First-principles data

HfO2 in the polar orthorhombic phase (space group Pca2_1, No. 29) with uncompensated V_O on 1.56% of O sites, (001)-oriented film, 0% biaxial strain, Hf32O63 supercell by r²SCAN+rVV10 → average dynamical charge of Hf, Born (transverse) 5.17 e, average dynamical charge of O, Born (transverse) -2.63 e
monoclinic P21/c HfO2 with 3.12% anion-site N doping and 1.56% of O sites vacant for charge compensation, pseudomorphic to the polar phase's (111) plane biaxially strained by +2%, adopting its own minimum-energy orientation, Hf32O61N2 cell by r²SCAN+rVV10 → average dynamical charge of Hf, Born (transverse) 5.12 e, average dynamical charge of N, Born (transverse) -3.06 e, average dynamical charge of O, Born (transverse) -2.58 e
monoclinic (P21/c) Hf0.5Zr0.5O2, clamped to the polar phase's (111) plane at +2% biaxial strain, in its own lowest orientation, one quasi-random Hf16Zr16O64 cell by r²SCAN+rVV10 → average dynamical charge of Hf, Born (transverse) 5.20 e, average dynamical charge of Zr, Born (transverse) 5.27 e, average dynamical charge of O, Born (transverse) -2.62 e
monoclinic (P21/c) HfO2, clamped to the polar phase's (001) plane at +3% biaxial strain, in its own lowest orientation by r²SCAN+rVV10 → average dynamical charge of Hf, Born (transverse) 5.13 e, average dynamical charge of O, Born (transverse) -2.56 e
wz-Al0.75Sc0.25N:Ca,Hf with 2.08% Ca and 2.08% Hf as percentages of all cation sites, stress-free, Al34Sc12HfCaN48 SQS supercell, one configuration by r²SCAN+rVV10 → mean Z*_⊥(Hf), perpendicular to c 3.68 e, mean transverse (Born) effective charge Z*_T of Hf for displacement and polarization along c 4.25 e, mean Z*_⊥(N), perpendicular to c -2.72 e, mean transverse (Born) effective charge Z*_T of N for displacement and polarization along c -2.88 e
m-Hf0.25Zr0.75O2 (space group P21/c) with uncompensated oxygen vacancies at 6.25% of oxygen sites, stress-free, Zr24Hf8O60 SQS supercell, one configuration by r²SCAN+rVV10 → average dynamical charge of Hf, Born (transverse) 5.48 e, average dynamical charge of Zr, Born (transverse) 4.94 e, average dynamical charge of O, Born (transverse) -2.71 e
polar orthorhombic Hf0.25Zr0.75O2 (space group Pca2₁), stress-free, Zr24Hf8O64 SQS supercell, one configuration by r²SCAN+rVV10 → average dynamical charge of Hf, Born (transverse) 5.27 e, average dynamical charge of Zr, Born (transverse) 5.36 e, average dynamical charge of O, Born (transverse) -2.67 e
m-HfO2 (space group P21/c) with uncompensated oxygen vacancies at 3.12% of oxygen sites, pseudomorphic to the polar phase's (111) plane biaxially strained by +2%, adopting its own minimum-energy orientation, Hf32O62 cell by r²SCAN+rVV10 → average dynamical charge of Hf, Born (transverse) 5.08 e, average dynamical charge of O, Born (transverse) -2.62 e